Calculated properties

Calculations on CoSbS₃ (#62) with r2SCAN yield a mean on site force constant (Co) of 229 N/m, a mean on site force constant (Sb) of 123 N/m and a mean on site force constant (S) of 142 N/m.
Calculations on defect stannite ZnGa₂Se₄ with r2SCAN yield a mean on site force constant (Zn) of 99 N/m, a mean on site force constant (Ga) of 152 N/m and a mean on site force constant (Se) of 133 N/m.
Calculations on Ca₄MnO₅ (#87) with r2SCAN+U yield a mean on site force constant (Ca) of 160 N/m, a mean on site force constant (Mn) of 91 N/m and a mean on site force constant (O) of 123 N/m.
Calculations on Ag₂NiRhF₈ (#10) with r2SCAN+U yield a mean on site force constant (Ag) of 108 N/m, a mean on site force constant (Ni) of 220 N/m, a mean on site force constant (Rh) of 585 N/m and a mean on site force constant (F) of 114 N/m.
Calculations on MgIn₄SnS₈ (#160) with r2SCAN yield a mean on site force constant (Mg) of 84 N/m, a mean on site force constant (In) of 110 N/m, a mean on site force constant (Sn) of 97 N/m and a mean on site force constant (S) of 100 N/m.
With r2SCAN, we obtain for CuPt-ordered GaAs₀.₅P₀.₅ (#160) a mean on site force constant (Ga) of 162 N/m, a mean on site force constant (As) of 196 N/m and a mean on site force constant (P) of 189 N/m.
Calculations on HfTeSe (#12) with r2SCAN+rVV10 yield a mean on site force constant (Hf) of 140 N/m, a mean on site force constant (Te) of 107 N/m and a mean on site force constant (Se) of 120 N/m.
Calculations on CsCl-type PdIn with r2SCAN yield a mean on site force constant (Pd) of 56 N/m and a mean on site force constant (In) of 106 N/m.
Calculations on Ce₂SiO₄Te (#57) with r2SCAN+U yield a mean on site force constant (Ce) of 145 N/m, a mean on site force constant (Si) of 685 N/m, a mean on site force constant (O) of 247 N/m and a mean on site force constant (Te) of 90 N/m.
With r2SCAN+U, we obtain for SrMoO3 (P21/m) a mean on site force constant (Sr) of 94 N/m, a mean on site force constant (Mo) of 439 N/m and a mean on site force constant (O) of 179 N/m.
Calculations on MnCr₂S₄ (#12) with r2SCAN yield a mean on site force constant (Mn) of 73 N/m, a mean on site force constant (Cr) of 181 N/m and a mean on site force constant (S) of 142 N/m.
Calculations on TiV2O4 (Fd-3m) with r2SCAN+U yield a mean on site force constant (Ti) of 470 N/m, a mean on site force constant (V) of 228 N/m and a mean on site force constant (O) of 200 N/m.
With r2SCAN, we obtain for TaO₂ (#61) a mean on site force constant (Ta) of 404 N/m and a mean on site force constant (O) of 224 N/m.
With r2SCAN+U, we obtain for Ba₃MnSn₂O₉ (#164) a mean on site force constant (Ba) of 130 N/m, a mean on site force constant (Mn) of 315 N/m, a mean on site force constant (Sn) of 388 N/m and a mean on site force constant (O) of 158 N/m.
With r2SCAN, we obtain for Mg₂Pt₃O₈ (#12) a mean on site force constant (Mg) of 142 N/m, a mean on site force constant (Pt) of 712 N/m and a mean on site force constant (O) of 256 N/m.
Calculations on BiCoTeO₆ (#163) with r2SCAN+U yield a mean on site force constant (Bi) of 137 N/m, a mean on site force constant (Co) of 493 N/m, a mean on site force constant (Te) of 706 N/m and a mean on site force constant (O) of 232 N/m.
With r2SCAN+rVV10, we obtain for vacancy-ordered double perovskite Rb2ZrCl6 (Fm-3m) a mean on site force constant (Rb) of 19 N/m, a mean on site force constant (Zr) of 249 N/m and a mean on site force constant (Cl) of 73 N/m.
With r2SCAN+rVV10, we obtain for Ba₃TaAs₃O (#62) a mean on site force constant (Ba) of 72 N/m, a mean on site force constant (Ta) of 414 N/m, a mean on site force constant (As) of 111 N/m and a mean on site force constant (O) of 194 N/m.
With r2SCAN+rVV10, we obtain for Li₂CdI₄ (#82) a mean on site force constant (Li) of 33 N/m, a mean on site force constant (Cd) of 81 N/m and a mean on site force constant (I) of 52 N/m.
Calculations on La₂TeI₂ (#166) with r2SCAN+rVV10 yield a mean on site force constant (La) of 91 N/m, a mean on site force constant (Te) of 130 N/m and a mean on site force constant (I) of 48 N/m.
Calculations on BaCa₂P₂ (#164) with r2SCAN+rVV10 yield a mean on site force constant (Ba) of 57 N/m, a mean on site force constant (Ca) of 85 N/m and a mean on site force constant (P) of 84 N/m.
Calculations on Ti4N3 (R-3m) with r2SCAN yield a mean on site force constant (Ti) of 223 N/m and a mean on site force constant (N) of 244 N/m.
Calculations on sulvanite-type Cu₃TaTe₄ with r2SCAN+rVV10 yield a mean on site force constant (Cu) of 80 N/m, a mean on site force constant (Ta) of 285 N/m and a mean on site force constant (Te) of 142 N/m.
Calculations on Cu2HgGeSe2S2 (Fmm2) with r2SCAN yield a mean on site force constant (Cu) of 60 N/m, a mean on site force constant (Hg) of 64 N/m, a mean on site force constant (Ge) of 201 N/m, a mean on site force constant (Se) of 134 N/m and a mean on site force constant (S) of 134 N/m.